First-principles data

According to RPBE//r²SCAN+rVV10, the ligand transfer O* + BBr3 → O-BBr2* + Br*, which hands Br to a top In atom (originally bonded to 5 O) on pristine bixbyite In₂O₃(111) surface (lateral cell area of 1.78 nm²) (remark: not checked against measurements; includes a rearrangement of the surface; the ligand ends on another atom) has a reaction energy from the separated reactants to the product of -0.73 eV.
According to r²SCAN on HSE06 geometries, the Sr_Zr–Vac_O pair in m-O₂Zr (charge -1, spin 1/2, on the O site with 3 Zr at a mean 2.09 Å, about C1 symmetry, nucleus: O with 4 Zr at 2.10 to 2.28 Å, 5.54 Å from the atom with the most spin) (remark: in a test radical the isotropic part was over 25% off the all-electron value) has a Fermi contact hyperfine coupling a_iso of ¹⁷O of -8.45 MHz and an electron–nuclear dipolar coupling constant T for ¹⁷O (A∥ = A_iso + 2T) of -1.62 MHz.
According to r²SCAN+rVV10, one triplet O2 molecule in amorphous phase of Al₂O₃ (most stable site in a single supercell, center 2.23 Å from the nearest unperturbed host atom, shortest guest–host distance d(O–O) = 2.41 Å, static) (remark: a learned potential made the glass; the search can miss sites where the gas takes an electron or reacts) has a harmonic vibrational frequency of the guest's highest mode with the glass atoms frozen of 1580 cm^-1, a 2nd highest harmonic normal-mode frequency of the gas species with the glass network fixed of 260 cm^-1, a 3rd highest harmonic frequency from the guest-only partial Hessian of 240 cm^-1, an ω_harm of the guest (4th highest mode, fixed host) of 180 cm^-1, an ω_harm of the guest (5th highest mode, fixed host) of 140 cm^-1 and an ω_harm of the guest (6th highest mode, fixed host) of 110 cm^-1.
According to TASK, a Si vacancy near the interface of HfSiO4 on Si(001) (8.6 Å into the Si from interface 1, the upper (001) face of Si against HfSiO4, at a site bonded to 4 Si) (remark: one site in one model; the defect moves or rebonds away from this site; not converged with the cell's size; the same calculation in HSE06 missed its lab check) has an effective U for charge state 0 of 0.68 eV and an effective U for charge state -1 of 0.37 eV.
At the DD-RSH-CAM level, interstitial Ru in rhombohedral BaTiO3 (R3m) (remark: not converged with the cell's size; a lower state may be missing; less sure for a partly filled d or f shell; an unsure finite-size correction; the carriers may be the host's own; a charge may not be stable; this method missed its lab check) shows a (+4/+6) level relative to the valence band maximum of 0.67 eV and a (+4/+6) level's depth below the conduction band minimum of 4.52 eV.
According to r²SCAN with semicore states, an O atom (bonded to 4 Zn at 1.95 to 2.02 Å) in a-InGaZnO (In:Ga:Zn = 1:1:4) (pristine, quenched model 5) (remark: such values missed their lab check; a learned potential made the glass; the sign means little, as η is near 1) has a nuclear quadrupole coupling constant C_Q of ¹⁷O of 1.71 MHz.
According to PBE0-D3(BJ) on r²SCAN+rVV10 geometries, the reaction Ge-Ge + HF → Ge-F + H-Ge of one molecule with one Ge-Ge bond in amorphous GeSe (at one 2.5 Å bond picked for a low product, with the attacked Ge bonded to 3 Se and 1 Ge, and the leaving Ge to 4 Ge at angles of 82°, 107° and 112° to the bond) (remark: barely checked against measurements; a learned potential made the glass; probably about 0.2 eV too low, to judge by coupled cluster on molecules) has a transition state energy E_TS (referenced to the free gas and pristine glass) of 1.40 eV and an activation barrier ΔE‡ referenced to the molecule's most stable precursor state at the bond of 1.25 eV.
According to harmonic transition-state theory on RPBE//rev-vdW-DF2, the dissociation of adsorbed CH₃CH₂CH₂ into adsorbed CH₃CHCH₂ and H on Mo/Si-terminated tetragonal MoSi₂(110) has a log10 of the forward rate coefficient in s⁻¹ at 200 °C of 3.2, a log10 of the forward rate coefficient in s⁻¹ at 300 °C of 5.1, a log10 of the forward rate coefficient in s⁻¹ at 400 °C of 6.5 and a log10 of the reverse rate constant in s⁻¹ at 300 °C, per site at unit coverages of 6.1.
At the r2SCAN level, the Bi_Si–Zn_Si pair in c-Si (most stable configuration of each charge state) shows a minimum principal component of the elastic dipole tensor for q = 0 (positive = expansive) of 5.5 eV, a second-largest principal component of the elastic dipole tensor for charge state 0 (positive if the defect expands the lattice) of 11.4 eV and a highest principal component of the elastic dipole tensor, P_max (charge state 0, positive for expansion of the host) of 12.8 eV.
According to harmonic transition-state theory on rev-vdW-DF2, the reaction MoCp(CO)2(NO)* → MoCp(CO)(NO)* + CO* on Mo(110) precovered with 4.6 NH per nm² (simulation cell of 1.75 nm² in the surface plane) (remark: this method missed its lab check on clean surfaces' barriers; may be too fast, as any rise to the separated fragments isn't counted) has a log₁₀ of the reaction probability per gas-surface collision at 300 °C, without blocking by the layer of 0.0.
According to r2SCAN, a C_O center in hexagonal La₂O₃ (P3̄m1) (overall spin moment 0 μB when the defect charge is +6, 1 μB when it is +5, metastable arrangement when it is +6) (remark: one charge is never the lowest (negative U); an unsure charge correction; the host also self-traps holes; such barriers missed their lab check, and real ones can be far lower) has a hole capture barrier E_b (classical, CCD, initial charge state q = +5) of 0.00 eV and a nonradiative hole capture barrier in the Marcus approximation, charge state +5 before capture of 0.01 eV.
According to r²SCAN with semicore states, an In atom (bonded to 5 O at 2.06 to 2.47 Å) in a-InGaZnO (In:Ga:Zn = 3:2:1) (pristine, quenched model 8) (remark: such values missed their lab check, which had only other elements; a learned potential made the glass) has a ¹¹⁵In quadrupolar coupling constant C_Q of -139 MHz.